When triclinic C$_{20}$H$_{18}$CoN$_{6}$O$_{10}$ (P$\bar{1}$, No. 2) is calculated with r2SCAN+rVV10, the hole effective mass along the a axis is 12 m0.
We ran r2SCAN+rVV10 on TlBiS2 (R-3m) and found that its hole effective mass m$_{h}$* in the (001) plane is 0.22 m0 and its hole effective mass along c is 0.33 m0.
When (NH4)2ZnF4 (P21/c) is calculated with r2SCAN+rVV10, the hole effective mass along c is 0.87 m0 and the effective mass of holes in the b direction is 0.89 m0.
When NaHoCr2O8 (I-4m2) is calculated with DFT-r2SCAN, the hole effective mass m$_{h}$* in the (001) plane is 4.0 m0 and the hole effective mass along c is 9.9 m0.
We ran r2SCAN+rVV10 on hexagonal barium telluride (P6$_{3}$/mmc, No. 194) and found that its hole effective mass m$_{h}$* in the (001) plane is 1.6 m0 and its hole effective mass along c is 0.16 m0.
When tetragonal Rb$_{2}$NiAuBr$_{6}$ (I4/mmm, No. 139) is calculated with r2SCAN+U+rVV10, the hole effective mass m$_{h}$* in the (001) plane is 0.31 m0.
When monoclinic Li$_{3}$Ca$_{2}$NbO$_{6}$ (C2/m, No. 12) is calculated with DFT-r2SCAN, the hole effective mass at 9° from the normal to the ab plane is 1.5 m0, the hole mass 9° off the a-axis is 4.9 m0 and the effective mass of holes in the b direction is 4.9 m0.
When monoclinic KGa$_{2}$VO$_{6}$ (C2/c, No. 15) is calculated with DFT-r2SCAN, the hole effective mass at 15° from the normal to the ab plane is 11 m0 and the hole mass 15° off the a-axis is 18 m0.